With DFT (r2SCAN), we obtain for trigonal Zr<sub>2</sub>Rh<sub>3</sub>Au (P-3m1, no. 164) an E<sub>form</sub> of -0.81 eV per atom.
With r2SCAN+rVV10, we obtain for orthorhombic YMnInTe<sub>3</sub> (Pnma, no. 62) an E<sub>form</sub> of -0.93 eV per atom.
Calculations on monoclinic PuVCl<sub>5</sub> (P2<sub>1</sub>/m, no. 11) with r2SCAN+U+rVV10 yield an E<sub>form</sub> of -2.04 eV per atom.
Calculations on tetragonal ScCoSi<sub>3</sub> (I4mm, no. 107) with DFT (r2SCAN) yield an E<sub>form</sub> of -0.50 eV per atom.
Calculations on monoclinic Y<sub>2</sub>NbC<sub>2</sub> (C2/c, no. 15) with DFT (r2SCAN) yield an E<sub>form</sub> of -0.54 eV per atom.
With DFT (r2SCAN), we obtain for Ni12GaSb3 (P4/mmm) an E<sub>form</sub> of -0.14 eV per atom.
With r2SCAN+rVV10, we obtain for tetragonal MnGaAlSe<sub>4</sub> (I-4, no. 82) an E<sub>form</sub> of -0.88 eV per atom.
Calculations on orthorhombic Zr<sub>2</sub>Mn<sub>3</sub>Fe (Ama2, no. 40) with DFT (r2SCAN) yield an E<sub>form</sub> of -0.11 eV per atom.
Calculations on NaMg2InF8 (Cmmm) with DFT (r2SCAN) yield an E<sub>form</sub> of -3.34 eV per atom.
With DFT (r2SCAN), we obtain for monoclinic SrNi<sub>3</sub>Sn<sub>2</sub> (C2/m, no. 12) an E<sub>form</sub> of -0.28 eV per atom.
Calculations on Tl2CaFe3F12 (C2/m) with r2SCAN+U yield an E<sub>form</sub> of -2.73 eV per atom.
Calculations on trigonal Hf<sub>3</sub>N<sub>2</sub> (P-3m1, no. 164) with DFT (r2SCAN) yield an E<sub>form</sub> of -1.51 eV per atom.